Relaxed structures from a DFT study of these cases:
- an O vacancy with added F near the interface of orthorhombic Hf0.5Zr0.5O2(100) on amorphous Al2O3
- an O vacancy near the interface of orthorhombic Hf0.5Zr0.5O2(100) on amorphous Al2O3

They can include metastable forms and reference structures, such as a clean host or a free molecule. Learned potentials proposed many of the starting structures, and made any amorphous part.

A periodic cell (Al54FHf25O180Zr25, charge -3), relaxed in r2SCAN:
285
Lattice="11.3069 0 0 0.0483 11.343 0 0 0 24.4208" pbc="T T T"
O 6.175 1.609 0.072
O 7.101 3.983 0.061
O 3.607 8.185 0.102
O 7.536 8.669 0.079
O 4.482 10.761 0.075
O 1.384 3.413 0.156
O 4.676 4.489 0.197
O 8.618 6.117 0.152
O 8.914 2.173 0.441
O 10.071 10.074 0.366
O 11.12 6.459 0.486
O 1.814 11.002 0.479
Zr 6.392 11.139 0.981
Zr 1.901 1.658 1.149
Zr 4.136 6.399 1.064
Zr 8.852 4.264 1.174
Zr 11.088 8.317 1.249
Hf 1.068 5.077 1.426
Hf 5.533 3.063 1.46
Hf 7.542 7.222 1.509
Hf 3.248 9.745 1.469
Hf 9.85 0.623 1.554
O 3.779 1.839 1.758
O 8.155 10.948 1.932
O 10.65 4.029 2.035
O 1.545 8.614 2.047
O 5.93 6.147 2.2
O 9.429 7.931 2.405
O 0.4 1.145 2.478
O 2.789 5.65 2.515
O 5.079 10.235 2.452
O 7.302 3.423 2.556
O 6.057 1.232 2.667
O 3.866 8.014 2.709
O 1.618 3.412 2.768
O 8.363 5.683 2.785
O 10.548 10.295 2.841
O 0.36 6.431 3.055
O 7.078 8.557 3.063
O 2.622 10.966 3.08
O 9.37 1.784 3.176
O 4.859 3.942 3.2
Zr 4.344 0.663 3.739
Zr 8.786 9.676 3.741
Zr 11.145 2.891 3.802
Zr 2.113 7.452 3.799
Zr 6.579 5.138 3.889
Hf 7.544 1.856 4.102
Hf 3.062 4.091 4.131
Hf 9.882 6.379 4.09
Hf 5.334 8.672 4.108
Hf 0.79 10.913 4.103
O 3.131 2.03 4.581
O 10.001 4.347 4.629
O 0.923 8.876 4.619
O 7.689 11.14 4.596
O 5.422 6.626 4.662
O 0.121 1.284 5.109
O 2.394 5.84 5.106
O 9.213 8.104 5.074
O 4.666 10.411 5.083
O 6.934 3.548 5.183
O 5.749 1.356 5.314
O 3.545 8.139 5.348
O 1.305 3.56 5.402
O 8.101 5.837 5.366
O 10.326 10.386 5.4
O 6.654 8.846 5.747
O 8.837 2.028 5.802
O 4.34 4.296 5.816
O 11.121 6.57 5.79
O 2.078 11.092 5.798
Zr 1.96 1.79 6.441
Zr 8.742 4.092 6.438
Zr 4.209 6.381 6.425
Zr 10.962 8.66 6.431
Zr 6.442 10.951 6.421
Hf 0.951 5.152 6.731
Hf 7.746 7.426 6.718
Hf 3.211 9.691 6.745
Hf 9.945 0.597 6.759
Hf 5.47 2.879 6.783
O 6.076 6.216 7.195
O 3.785 1.74 7.277
O 10.59 3.997 7.278
O 1.507 8.561 7.261
O 8.281 10.8 7.334
O 0.437 1.101 7.708
O 2.724 5.643 7.683
O 5.059 10.042 7.675
O 7.249 3.463 7.752
O 9.51 7.94 7.761
O 6.265 1.178 7.981
O 8.468 5.676 7.991
O 3.882 7.926 7.977
O 10.611 10.199 7.994
O 1.604 3.382 8.074
O 9.401 1.857 8.427
O 0.377 6.282 8.433
O 4.902 4.011 8.498
O 7.119 8.356 8.464
O 2.653 10.761 8.482
Zr 6.611 5.247 9.019
Zr 2.145 7.348 8.999
Zr 4.523 0.37 9.072
Zr 11.099 2.876 9.072
Zr 8.561 9.696 9.139
Hf 9.896 6.453 9.347
Hf 0.775 10.759 9.252
Hf 7.613 1.958 9.395
Hf 3.121 3.901 9.396
Hf 5.332 8.805 9.418
O 5.339 6.558 9.857
O 0.903 8.751 9.866
O 3.239 1.918 9.982
O 10.12 4.443 9.989
O 8.128 0.113 10.212
O 2.448 5.667 10.242
O 0.205 1.172 10.252
O 7.085 3.684 10.324
O 9.345 8.14 10.451
O 8.083 5.96 10.556
O 3.419 8.066 10.648
O 5.86 1.449 10.651
O 1.315 3.437 10.74
O 10.415 10.41 10.662
O 4.62 10.473 10.919
O 6.94 8.979 10.978
O 9.057 2.228 11.172
O 11.161 6.62 11.191
O 1.975 10.795 11.25
O 4.381 4.225 11.262
Zr 1.901 1.477 11.48
Zr 6.626 10.942 11.504
Zr 8.677 4.22 11.643
Zr 4.151 6.288 11.584
Zr 11.098 8.766 11.642
Hf 0.856 5.062 11.855
Hf 9.991 0.597 12.048
Hf 7.92 7.457 11.969
Hf 3.32 9.511 12.109
Hf 5.322 2.679 12.21
O 5.948 6.889 12.35
O 10.501 4.2 12.683
O 8.487 10.709 12.738
O 3.404 1.938 12.774
O 2.388 5.943 12.752
O 0.375 1.647 12.881
O 1.485 8.505 12.871
O 7.08 3.393 12.955
O 8.351 5.739 13.14
O 6.056 0.875 13.183
O 9.684 8.1 13.157
O 11.115 10.367 13.167
F 5.284 9.791 13.41
O 3.868 7.748 13.463
O 9.426 2.006 13.928
Al 10.966 2.973 13.9
O 1.383 3.869 13.939
O 7.386 8.276 13.879
Al 5.669 7.685 13.966
O 2.925 10.401 13.956
Al 2.131 7.164 14.068
Al 8.705 9.532 14.071
Al 2.879 2.871 14.176
O 4.407 3.755 14.175
Al 1.208 9.917 14.2
Al 7.907 2.727 14.335
O 0.328 6.389 14.538
Al 10.175 7.35 14.744
Al 6.392 0.308 14.8
Al 7.71 5.712 14.761
O 5.946 6.026 14.811
Al 4.183 9.879 15.121
Al 4.475 5.124 15.212
O 1.633 8.428 15.337
O 7.78 10.546 15.273
O 8.082 4.117 15.444
Al 0.963 4.944 15.404
O 2.786 5.82 15.393
O 10.039 9.035 15.448
O 6.98 1.795 15.469
O 5.258 8.458 15.55
O 2.361 2.096 15.574
O 10.811 3.858 15.601
O 0.803 10.963 15.671
O 8.925 6.59 15.763
O 5.081 11.273 15.824
Al 1.651 0.912 16.522
O 3.246 9.923 16.633
Al 11.029 9.952 16.601
Al 9.381 3.958 16.659
O 4.46 4.865 16.973
Al 2.208 8.623 16.998
Al 8.223 10.287 16.953
Al 6.132 8.135 17.05
Al 7.328 1.966 17.157
O 1.181 5.209 17.238
O 9.075 2.302 17.29
O 6.656 6.44 17.447
O 7.867 8.616 17.357
Al 2.935 5.653 17.462
O 9.823 10.888 17.453
Al 4.357 11.026 17.521
O 7.303 0.28 17.747
Al 8.573 6.864 17.666
O 0.461 1.385 17.767
O 3.107 7.368 17.8
O 0.718 9.167 17.847
O 2.798 0.665 17.865
O 6.452 3.192 17.897
Al 5.956 4.832 17.915
O 8.999 5.057 17.995
O 5.375 9.43 17.963
Al 10.1 1.179 18.227
O 10.339 7.137 18.268
Al 0.228 5.84 18.597
O 5.07 0.339 19.01
Al 1.642 1.091 19.178
O 3.118 5.339 19.305
Al 0.041 8.323 19.321
Al 6.893 0.115 19.46
O 1.22 6.99 19.496
Al 5.008 9.21 19.64
O 5.866 4.926 19.68
O 7.993 6.802 19.718
O 10.196 2.116 19.777
O 1.676 2.846 19.75
O 10.86 4.734 19.786
Al 3.064 7.227 19.77
O 3.228 9.198 19.846
O 5.006 7.47 19.868
O 8.781 0.178 19.993
Al 9.048 5.136 19.959
O 0.528 11.189 19.982
O 9.825 8.905 20.131
O 8.123 3.7 20.311
Al 3.052 3.883 20.253
Al 6.322 6.448 20.342
O 6.812 1.628 20.373
O 4.448 2.838 20.35
Al 0.082 3.199 20.418
O 6.411 10.04 20.366
O 2.759 0.542 20.504
Al 4.435 1.085 20.461
Al 6.28 3.374 20.5
Al 8.599 1.977 20.633
Al 2.053 10.238 20.747
Al 10.245 10.594 20.658
O 0.823 8.935 20.971
Al 8.912 7.697 21.155
O 9.32 5.986 21.568
O 3.044 7.172 21.797
O 2.508 4.306 21.934
O 4.984 0.3 21.972
O 7.734 8.708 22.019
O 0.214 2.761 22.121
O 6.426 6.25 22.074
Al 6.311 10.316 22.122
O 6.254 3.517 22.298
O 8.748 2.06 22.388
O 0.466 6.355 22.424
Al 0.271 8.113 22.417
O 2.781 10.096 22.407
O 10.295 10.582 22.403
O 5.293 8.892 22.533
Al 2.125 5.91 22.65
Al 3.592 8.557 22.807
Al 1.787 2.993 22.921
O 9.862 7.995 22.873
Al 3.621 0.142 23.121
Al 6.593 7.782 23.107
Al 10.053 5.995 23.306
O 2.728 1.613 23.358
Al 7.335 2.492 23.445
Al 10.176 2.472 23.421
Al 6.042 4.982 23.414
Al 8.834 9.589 23.414
O 7.437 10.881 23.376
O 10.022 4.221 23.765
O 0.81 8.942 23.827
Al 0.24 10.684 23.829
O 11.12 1.107 24.235
O 5.9 6.695 24.316
O 2.406 5.846 24.371

A periodic cell (Al54FHf25O180Zr25, charge -2, net moment 1 μB), relaxed in r2SCAN:
285
Lattice="11.3069 0 0 0.0483 11.343 0 0 0 24.4208" pbc="T T T"
O 7.129 3.975 0.036
O 6.176 1.602 0.055
O 3.619 8.181 0.102
O 7.535 8.707 0.096
O 4.421 10.811 0.116
O 1.4 3.417 0.174
O 4.704 4.489 0.219
O 8.629 6.133 0.158
O 10.073 10.088 0.355
O 8.964 2.179 0.477
O 11.134 6.476 0.505
O 1.774 10.981 0.516
Zr 6.439 11.065 0.957
Zr 1.926 1.64 1.148
Zr 4.154 6.396 1.062
Zr 8.865 4.267 1.163
Zr 11.109 8.355 1.241
Hf 1.078 5.084 1.422
Hf 5.555 3.018 1.451
Hf 7.561 7.24 1.51
Hf 3.262 9.741 1.467
Hf 9.879 0.629 1.558
O 3.801 1.854 1.81
O 1.572 8.576 2.046
O 8.228 10.932 2.005
O 10.662 4.04 2.054
O 5.95 6.185 2.214
O 9.457 7.926 2.415
O 0.423 1.151 2.503
O 7.324 3.428 2.55
O 2.804 5.645 2.516
O 5.09 10.203 2.509
O 6.116 1.225 2.687
O 3.884 7.997 2.727
O 1.639 3.412 2.786
O 8.383 5.689 2.792
O 10.638 10.253 2.818
O 0.384 6.407 3.096
O 7.107 8.553 3.106
O 2.646 10.966 3.091
O 9.409 1.783 3.208
O 4.894 3.968 3.207
Zr 4.392 0.644 3.7
Zr 8.83 9.693 3.692
Zr 11.168 2.908 3.791
Zr 2.135 7.435 3.791
Zr 6.598 5.145 3.865
Hf 7.569 1.855 4.076
Hf 3.095 4.082 4.112
Hf 9.893 6.395 4.084
Hf 5.338 8.681 4.103
Hf 0.826 10.921 4.096
O 3.182 2.024 4.626
O 10.017 4.36 4.647
O 0.965 8.877 4.626
O 7.719 11.132 4.627
O 5.45 6.626 4.685
O 0.17 1.3 5.141
O 2.436 5.829 5.117
O 9.238 8.118 5.101
O 6.959 3.55 5.177
O 4.704 10.411 5.158
O 5.825 1.326 5.36
O 1.327 3.567 5.408
O 8.113 5.855 5.386
O 3.572 8.14 5.377
O 10.384 10.402 5.393
O 8.871 2.039 5.816
O 4.367 4.298 5.836
O 11.153 6.584 5.806
O 6.64 8.858 5.809
O 2.089 11.083 5.847
Zr 1.996 1.801 6.42
Zr 8.767 4.098 6.413
Zr 4.247 6.383 6.413
Zr 11.035 8.666 6.392
Zr 6.535 10.924 6.399
Hf 10.023 0.633 6.724
Hf 5.517 2.879 6.745
Hf 0.989 5.162 6.72
Hf 7.793 7.453 6.723
Hf 3.277 9.71 6.763
O 6.108 6.289 7.239
O 3.825 1.715 7.309
O 10.609 4.005 7.287
O 1.564 8.539 7.264
O 8.374 10.808 7.272
O 7.278 3.44 7.748
O 2.75 5.681 7.701
O 0.488 1.147 7.771
O 9.571 7.964 7.771
O 5.085 10.185 7.819
O 6.218 1.153 8
O 1.66 3.403 8.037
O 8.478 5.696 7.997
O 3.927 7.96 8.008
O 10.72 10.236 8
O 9.418 1.813 8.447
O 4.927 4.029 8.471
O 0.388 6.264 8.468
O 7.196 8.528 8.478
O 2.715 10.749 8.524
Zr 11.136 2.883 9.034
Zr 6.642 5.202 9.013
Zr 2.131 7.391 9.004
Zr 8.937 9.724 9.048
Zr 4.459 0.547 9.08
Hf 7.636 1.892 9.393
Hf 3.143 4.003 9.361
Hf 9.9 6.396 9.37
Hf 5.394 8.635 9.413
Hf 0.866 10.881 9.376
O 5.391 6.576 9.841
O 0.927 8.78 9.911
O 7.872 11.214 9.924
O 3.347 2.05 9.994
O 10.055 4.369 9.994
O 2.454 5.72 10.248
O 7.048 3.633 10.315
O 11.286 1.231 10.401
O 9.29 8.119 10.438
O 8.07 5.909 10.568
O 10.346 10.4 10.629
O 5.811 1.404 10.671
O 1.296 3.483 10.667
O 3.497 8.056 10.674
O 4.604 10.349 10.652
O 6.724 8.897 11.054
O 8.818 2.043 11.209
O 11.124 6.598 11.207
O 4.382 4.26 11.252
O 1.953 10.811 11.298
Zr 1.847 1.555 11.405
Zr 4.111 6.276 11.632
Zr 11.065 8.751 11.649
Zr 6.586 10.904 11.558
Zr 8.61 4.152 11.659
Hf 0.819 5.039 11.879
Hf 7.869 7.423 11.969
Hf 10.04 0.631 12.132
Hf 3.298 9.541 12.08
Hf 5.277 2.681 12.204
O 5.922 6.774 12.382
O 10.461 4.121 12.649
O 3.407 1.909 12.744
O 2.357 5.938 12.749
O 8.464 10.665 12.674
O 1.495 8.502 12.835
O 0.382 1.618 12.957
O 7.038 3.39 12.978
O 8.326 5.71 13.134
O 9.643 8.075 13.141
O 11.1 10.33 13.146
O 6.049 0.866 13.19
F 5.224 9.812 13.247
O 3.856 7.726 13.458
O 7.334 8.267 13.849
O 9.405 1.983 13.912
Al 10.959 2.959 13.931
O 1.354 3.884 13.898
O 2.916 10.386 13.945
Al 5.64 7.631 13.973
Al 8.662 9.515 14.047
Al 2.834 2.837 14.135
Al 2.119 7.158 14.067
O 4.359 3.74 14.153
Al 1.2 9.912 14.196
Al 7.884 2.707 14.342
O 0.303 6.379 14.515
Al 10.146 7.34 14.738
Al 6.362 0.315 14.817
Al 7.692 5.676 14.767
O 5.924 5.996 14.842
Al 4.138 9.874 15.14
Al 4.442 5.089 15.22
O 7.752 10.541 15.245
O 1.622 8.423 15.32
O 8.094 4.09 15.445
Al 0.957 4.943 15.402
O 2.76 5.809 15.377
O 10.017 9.032 15.414
O 6.955 1.796 15.482
O 2.276 2.114 15.546
O 5.246 8.478 15.517
O 10.806 3.843 15.6
O 0.778 10.96 15.649
O 8.893 6.587 15.749
O 5.039 11.273 15.811
Al 1.6 0.924 16.52
O 3.21 9.924 16.643
Al 10.996 9.953 16.581
Al 9.381 3.931 16.68
Al 8.191 10.283 16.934
O 4.424 4.845 16.978
Al 6.104 8.135 17.039
Al 2.179 8.615 16.998
Al 7.313 1.971 17.17
O 1.161 5.217 17.232
O 9.059 2.285 17.319
O 7.839 8.611 17.332
O 6.628 6.44 17.446
O 9.788 10.875 17.426
Al 2.914 5.649 17.482
Al 4.322 11.035 17.524
O 7.264 0.273 17.725
Al 8.549 6.861 17.666
O 2.774 0.693 17.844
O 0.413 1.363 17.775
O 3.1 7.368 17.785
O 0.689 9.169 17.826
O 6.434 3.199 17.902
Al 5.925 4.835 17.921
O 5.35 9.435 17.945
O 8.996 5.058 17.989
Al 10.055 1.137 18.293
O 10.317 7.148 18.255
Al 0.206 5.854 18.59
O 5.048 0.333 19.013
Al 1.617 1.106 19.17
O 3.103 5.352 19.313
Al 11.326 8.335 19.309
Al 6.88 0.124 19.443
O 1.208 7.008 19.476
Al 5.002 9.223 19.63
O 1.668 2.862 19.741
O 5.841 4.935 19.682
O 7.982 6.8 19.714
O 10.2 2.154 19.799
O 10.852 4.759 19.792
Al 3.054 7.242 19.773
O 3.219 9.21 19.837
O 8.822 0.213 19.91
O 4.997 7.484 19.865
Al 9.039 5.145 19.965
O 0.513 11.192 19.969
O 9.805 8.912 20.126
O 4.44 2.836 20.336
O 8.104 3.717 20.309
Al 3.048 3.889 20.255
Al 6.308 6.455 20.344
O 6.825 1.628 20.367
Al 0.087 3.23 20.431
O 6.423 10.042 20.35
O 2.736 0.552 20.493
Al 4.41 1.086 20.459
Al 6.266 3.377 20.488
Al 8.603 2.007 20.637
Al 2.043 10.247 20.743
Al 10.245 10.594 20.651
O 0.808 8.945 20.959
Al 8.904 7.699 21.157
O 9.31 5.991 21.575
O 3.031 7.189 21.794
O 2.512 4.31 21.938
O 4.977 0.3 21.962
O 7.725 8.703 22.022
O 0.216 2.783 22.131
O 6.409 6.261 22.076
Al 6.314 10.321 22.107
O 6.229 3.523 22.284
O 8.742 2.075 22.396
O 0.466 6.357 22.428
Al 0.271 8.114 22.406
O 2.771 10.111 22.405
O 10.284 10.594 22.392
O 5.286 8.912 22.54
Al 2.128 5.917 22.65
Al 3.583 8.571 22.81
Al 1.786 3.003 22.933
O 9.863 8.004 22.867
Al 3.624 0.152 23.124
Al 6.583 7.796 23.113
Al 10.059 6.007 23.311
O 7.458 10.894 23.333
O 2.719 1.614 23.363
Al 7.295 2.488 23.41
Al 10.179 2.478 23.43
Al 6.052 4.984 23.414
Al 8.841 9.604 23.399
O 10.039 4.233 23.776
O 0.813 8.946 23.813
Al 0.245 10.694 23.819
O 11.138 1.113 24.224
O 5.924 6.699 24.327
O 2.421 5.847 24.369

A periodic cell (Al54FHf25O180Zr25, net moment 1 μB), relaxed in r2SCAN:
285
Lattice="11.3069 0 0 0.0483 11.343 0 0 0 24.4208" pbc="T T T"
O 6.204 1.597 0.087
O 7.115 3.972 0.052
O 3.621 8.188 0.104
O 7.51 8.712 0.113
O 4.495 10.77 0.089
O 1.398 3.415 0.169
O 4.693 4.486 0.215
O 8.624 6.131 0.154
O 10.08 10.09 0.369
O 8.965 2.178 0.468
O 11.131 6.462 0.507
O 1.824 10.993 0.509
Zr 6.428 11.102 0.945
Zr 1.921 1.655 1.141
Zr 8.871 4.265 1.15
Zr 4.146 6.393 1.051
Zr 11.105 8.333 1.229
Hf 1.079 5.078 1.417
Hf 9.878 0.626 1.54
Hf 5.548 3.048 1.455
Hf 7.549 7.224 1.502
Hf 3.26 9.737 1.462
O 3.797 1.825 1.794
O 8.179 10.953 1.954
O 10.661 4.033 2.056
O 1.559 8.598 2.054
O 5.938 6.164 2.219
O 9.449 7.928 2.409
O 0.422 1.139 2.488
O 2.805 5.641 2.52
O 5.1 10.216 2.467
O 7.321 3.414 2.555
O 6.076 1.219 2.69
O 3.878 8.003 2.724
O 1.64 3.4 2.781
O 8.378 5.679 2.789
O 10.589 10.274 2.839
O 0.382 6.409 3.089
O 7.104 8.544 3.103
O 2.656 10.945 3.112
O 9.402 1.768 3.2
O 4.886 3.938 3.213
Zr 4.367 0.643 3.725
Zr 8.819 9.666 3.706
Zr 11.16 2.895 3.782
Zr 2.129 7.431 3.786
Zr 6.599 5.135 3.867
Hf 7.567 1.851 4.067
Hf 3.083 4.086 4.114
Hf 9.891 6.377 4.071
Hf 5.339 8.661 4.092
Hf 0.816 10.903 4.09
O 3.185 2.021 4.618
O 10.015 4.346 4.648
O 0.954 8.863 4.631
O 7.723 11.122 4.609
O 5.448 6.62 4.688
O 0.161 1.281 5.123
O 2.422 5.826 5.12
O 9.227 8.103 5.086
O 4.7 10.396 5.125
O 6.951 3.536 5.18
O 5.812 1.311 5.353
O 1.326 3.55 5.409
O 8.106 5.841 5.38
O 3.564 8.132 5.377
O 10.378 10.377 5.407
O 8.86 2.028 5.811
O 4.36 4.293 5.837
O 11.141 6.568 5.804
O 6.636 8.852 5.8
O 2.096 11.078 5.832
Zr 1.98 1.785 6.418
Zr 8.763 4.091 6.411
Zr 4.237 6.369 6.411
Zr 11.024 8.636 6.39
Zr 6.528 10.914 6.391
Hf 10.004 0.623 6.705
Hf 5.508 2.872 6.745
Hf 0.977 5.145 6.721
Hf 7.776 7.432 6.716
Hf 3.268 9.699 6.75
O 6.096 6.267 7.245
O 3.814 1.713 7.299
O 10.6 3.988 7.291
O 1.551 8.563 7.282
O 8.357 10.803 7.268
O 0.475 1.11 7.733
O 2.741 5.66 7.704
O 7.276 3.424 7.754
O 9.546 7.95 7.762
O 5.07 10.186 7.804
O 6.21 1.145 7.998
O 8.47 5.679 7.995
O 3.912 7.951 8.005
O 10.685 10.201 8.005
O 1.632 3.386 8.057
O 9.425 1.789 8.453
O 4.916 3.986 8.492
O 0.384 6.275 8.455
O 7.177 8.521 8.46
O 2.694 10.784 8.508
Zr 6.641 5.175 9.016
Zr 2.13 7.364 9.005
Zr 4.453 0.546 9.07
Zr 11.124 2.869 9.051
Zr 8.89 9.714 9.055
Hf 0.84 10.811 9.292
Hf 7.636 1.883 9.386
Hf 3.123 3.968 9.376
Hf 9.895 6.399 9.362
Hf 5.388 8.598 9.405
O 5.383 6.55 9.835
O 0.929 8.788 9.912
O 7.825 11.211 9.921
O 3.205 1.947 9.958
O 10.083 4.377 10.002
O 2.455 5.698 10.242
O 0.188 1.187 10.3
O 7.067 3.612 10.33
O 9.295 8.123 10.429
O 8.075 5.903 10.559
O 4.631 10.318 10.596
O 10.335 10.429 10.625
O 5.766 1.414 10.687
O 1.305 3.471 10.731
O 3.5 8.032 10.668
O 6.753 8.899 11.02
O 8.915 2.036 11.165
O 4.371 4.208 11.244
O 11.127 6.61 11.197
O 2.037 10.875 11.231
Zr 1.877 1.553 11.518
Zr 4.113 6.248 11.632
Zr 11.056 8.758 11.65
Zr 6.559 10.898 11.57
Zr 8.632 4.162 11.658
Hf 0.806 5.048 11.896
Hf 7.87 7.422 11.966
Hf 3.315 9.521 12.065
Hf 10.022 0.609 12.16
Hf 5.317 2.688 12.251
O 5.921 6.776 12.365
O 10.457 4.126 12.675
O 2.359 5.938 12.74
O 8.472 10.686 12.692
O 3.4 1.943 12.789
O 1.511 8.523 12.807
O 0.393 1.64 12.944
O 7.094 3.357 12.978
O 8.32 5.712 13.125
O 9.644 8.089 13.135
F 5.229 9.783 13.143
O 11.14 10.351 13.122
O 6.025 0.853 13.204
O 3.858 7.718 13.436
O 7.328 8.281 13.829
O 9.434 1.957 13.925
O 1.361 3.893 13.908
O 2.939 10.391 13.926
Al 10.969 2.97 13.957
Al 5.636 7.644 13.96
Al 2.131 7.16 14.063
Al 8.645 9.517 14.065
Al 2.86 2.889 14.19
O 4.395 3.768 14.161
Al 1.22 9.919 14.2
Al 7.926 2.707 14.369
O 0.312 6.394 14.501
Al 10.159 7.359 14.74
Al 6.354 0.329 14.843
Al 7.705 5.691 14.773
O 5.937 6.021 14.838
Al 4.459 5.122 15.233
Al 4.113 9.89 15.174
O 1.647 8.436 15.305
O 7.735 10.545 15.253
O 8.115 4.104 15.445
Al 0.96 4.965 15.413
O 2.767 5.817 15.364
O 10.027 9.057 15.394
O 6.963 1.809 15.487
O 5.238 8.504 15.498
O 2.279 2.13 15.566
O 10.813 3.856 15.61
O 0.789 10.975 15.641
O 8.902 6.608 15.743
O 5.022 11.29 15.819
Al 1.607 0.933 16.538
Al 10.994 9.98 16.578
Al 9.388 3.944 16.699
O 3.189 9.947 16.664
Al 8.182 10.297 16.946
O 4.427 4.862 16.983
Al 6.1 8.146 17.03
Al 2.171 8.62 17.004
Al 7.313 1.984 17.183
O 1.165 5.241 17.234
O 9.06 2.296 17.325
O 7.837 8.622 17.325
O 6.627 6.453 17.441
O 9.78 10.892 17.42
Al 2.918 5.66 17.5
Al 4.317 11.049 17.544
O 7.254 0.287 17.73
Al 8.547 6.879 17.674
O 0.413 1.361 17.785
O 3.106 7.38 17.782
O 0.678 9.179 17.816
O 2.781 0.716 17.863
O 6.432 3.213 17.908
Al 5.928 4.85 17.928
O 5.346 9.444 17.936
O 8.99 5.074 17.996
Al 10.053 1.145 18.302
O 10.314 7.161 18.263
Al 0.209 5.871 18.598
O 5.047 0.321 19.036
Al 1.618 1.119 19.186
O 3.103 5.365 19.321
Al 11.324 8.35 19.31
Al 6.884 0.13 19.452
O 1.212 7.029 19.475
Al 5.006 9.239 19.627
O 1.672 2.876 19.745
O 5.84 4.945 19.689
O 7.976 6.818 19.718
O 10.204 2.168 19.802
O 10.853 4.774 19.797
Al 3.057 7.258 19.775
O 3.221 9.224 19.843
O 8.83 0.224 19.907
O 4.996 7.498 19.869
Al 9.039 5.158 19.965
O 0.516 11.201 19.982
O 9.806 8.925 20.137
O 4.446 2.843 20.343
O 8.105 3.73 20.318
Al 3.055 3.897 20.256
Al 6.303 6.467 20.346
O 6.83 1.636 20.37
Al 0.091 3.244 20.433
O 6.439 10.039 20.353
O 2.735 0.567 20.518
Al 4.411 1.095 20.471
Al 6.269 3.383 20.486
Al 8.607 2.02 20.633
Al 10.247 10.606 20.66
Al 2.045 10.256 20.75
O 0.808 8.956 20.969
Al 8.898 7.713 21.152
O 9.307 6.008 21.576
O 3.03 7.19 21.797
O 2.522 4.312 21.944
O 4.991 0.304 21.969
O 7.733 8.72 22.044
O 0.229 2.78 22.133
O 6.411 6.264 22.081
Al 6.32 10.315 22.108
O 6.236 3.518 22.293
O 8.748 2.071 22.396
O 0.464 6.361 22.433
Al 0.271 8.118 22.409
O 2.775 10.111 22.417
O 10.277 10.597 22.406
O 5.289 8.907 22.538
Al 2.126 5.917 22.646
Al 3.587 8.569 22.803
Al 1.804 2.997 22.926
O 9.866 8.007 22.894
Al 3.636 0.145 23.123
Al 6.581 7.794 23.114
Al 10.056 6.01 23.298
O 2.744 1.617 23.388
Al 7.31 2.493 23.409
Al 10.191 2.478 23.418
Al 6.052 4.983 23.406
Al 8.843 9.6 23.409
O 7.44 10.894 23.372
O 10.034 4.233 23.77
O 0.817 8.95 23.823
Al 0.251 10.692 23.815
O 11.15 1.109 24.23
O 5.921 6.695 24.334
O 2.416 5.85 24.372
